First-principles data

monoclinic BiSbTe3 (P2/m), Cr incorporated on the Bi sublattice (CrBi); DFT-HSE06; zero phonon line (hole capture at charge -1): 0.35 eV; relaxation energy (hole capture at charge -1): 0.31 eV; mean phonon energy (hole capture at charge -1): 9 meV; lower bound on the Huang Rhys factor (hole capture at charge -1): 33.1; classical barrier to nonradiative capture (hole capture at charge -1): 0.00 eV
monoclinic Y4In2O (10-1) (P21/m), outermost layer O, subsurface Y; DFT-r2SCAN; surface energy: 0.82 J/m²
argyrodite-type Ag7TaS6 (Pc), Sr incorporated on the Ag sublattice (SrAg), 2a site, fractional coordinates 0.83, 0.34, 0.57, growth limit where the defect forms most readily; r2SCAN with HSE06 band edges; formation energy with Fermi level at valence band top (charge +1): -0.24 eV; formation energy with Fermi level at valence band top (charge 0): 1.43 eV
Hf0.65Zr0.35Se3 (P21/m), random alloy; DFT-HSE06; theoretical band gap with spin-orbit coupling: 0.94 eV; theoretical least direct gap: 1.33 eV; theoretical gap bowing: -0.04 eV
monoclinic KOH·4H2O (11-1) (P21/c), outermost layer O, subsurface KH3; r2SCAN+rVV10; filled surface states above valence top: 0.12 eV; tensile surface stress averaged over directions: 0.0 N/m
perovskite-type LuRh3B (111), outermost layer a half layer of B, subsurface LuRh3; DFT-r2SCAN; tensile surface stress averaged over directions: 1.9 N/m
CuCrSe2 (R3m), (11-20) surface, ending in CuCrSe2 over CuCrSe2, from the bulk band edges; DFT-HSE06; electron affinity: 4.50 eV
rock-salt KH (110), outermost layer a half layer of KH, subsurface KH; DFT-r2SCAN; surface energy: 0.27 J/m²
zinc-blende MgSe, Al incorporated on the Mg sublattice (AlMg), at the chemical potential limit most favorable to the defect; r2SCAN+rVV10 with HSE06 band edges (remark: further charges may be stable); formation energy with Fermi level at valence band top (charge +1): -2.15 eV; formation energy with Fermi level at valence band top (charge -1): 5.04 eV
Mn3GeC (Pm-3m), (111) surface, ending in C over Mn3Ge; DFT-r2SCAN; work function: 4.94 eV
Ti3SiC2 (P63/mmc), dilute Cu solute; DFT-r2SCAN (remark: it replaces Si); heat of solution at saturation: 0.54 eV; change of volume: 1.9 Å³ per solute atom
orthorhombic Bi2GeO5 (Cmc21), neutral O-site vacancy (VO), Wyckoff position 8b (0.1, 0.17, 0.41), in the O-rich limit; DFT-r2SCAN; defect formation energy: 3.13 eV
monoclinic Ga2O3, pair made of a Ga-site vacancy and Be incorporated on the Ga sublattice (VGa–BeGa); PBE0 (remark: Be_Ga–v_Ga(-4) may not be converged; Be_Ga–v_Ga can rearrange into a lower defect); transition level above valence band (-3/-4): 2.94 eV
low carnegieite (NaAlSiO4), Si-on-Al antisite (SiAl), at (0.03, 0.94, 0.75), Wyckoff 4a; DD-RSH-CAM (remark: further charges may be stable); transition level above valence band (+1/-1): 8.58 eV; transition level below conduction band (+1/-1): 1.09 eV
orthorhombic LiCa2InGe2 (101) (Pnma), outermost layer Li, subsurface LiGe; DFT-r2SCAN; outer atoms move out from slab middle (Li): -0.21 Å
Ca2CuZn2P3 (P63/mmc), interstitial H; r2SCAN with HSE06 band edges; transition level above valence band (0/-1): 0.02 eV; transition level below conduction band (0/-1): 0.87 eV
3R-MoTe2, N incorporated on the Te sublattice (NTe), 3a site, fractional coordinates 0, 0, 0.25, growth limit where the defect forms most readily; r2SCAN+rVV10 with HSE06 band edges; formation energy with Fermi level at valence band top (charge 0): 1.70 eV; formation energy with Fermi level at valence band top (charge -1): 1.98 eV
Zn2WO4 (C2/c), (010) surface, ending in 2 O over 2 Zn, from the bulk band edges; DFT-HSE06; ionization potential: 5.91 eV
wurtzite BP (10-10), outermost layer BP, subsurface BP, from the bulk band edges; DFT-HSE06; ionization potential: 5.20 eV
Ca4Mg3Ag (P4/mmm), (001) surface, ending in Mg over Ca and Ag; DFT-r2SCAN; work function: 3.29 eV
tetragonal La4Si2O7S3 (I41/amd), neutral S-site vacancy (VS), 4a position, fractional coordinates 0, 0.75, 0.12, sulfur-rich environment; DFT-r2SCAN; defect formation energy: 4.77 eV
CdGa2SnAs4 (I-42m), (110) surface, ending in half a plane of Ga2As2 over CdSnAs2; r2SCAN+rVV10; outer atoms move out from slab middle (Ga): -0.91 Å; outer atoms move out from slab middle (As): -0.35 Å
trigonal LaMgCuP2 (11-20) (P3m1), outermost layer LaMgCuP2, subsurface LaMgCuP2, from the bulk band edges; DFT-r2SCAN; ionization potential: 3.75 eV
orthorhombic Sr3In2Ge (001) (Cmcm), outermost layer In, subsurface Sr; DFT-r2SCAN; surface energy: 0.71 J/m²